Computed values

r2SCAN+D4 run on CuAu-I ordered InGaAs2 in P-4m2 finished: calculated band gap = 0.36 eV [measured: Ga0.5In0.5As (alloy, F-43m): band gap 0.75 eV]
hybrid DFT (HSE06) run on monoclinic BaZnOSe in Pm finished: calculated band gap = 1.93 eV